Computed values

Calculations on a P_N-H_i pair in gallium mononitride (charge 0, spin 1/2, about Cs symmetry, nucleus: Ga with 3 N at 1.93 Å and 1 P at 2.22 Å, 2.51 Å from the atom with the most spin, mean of 2 alike) with r2SCAN on HSE06 geometries (remark: this charge is never the stable one) yield a CQ(⁶⁹Ga) of 3.75 MHz and a ∫(ρ↑ − ρ↓) dV over the atom's Voronoi cell of 0.018 electrons.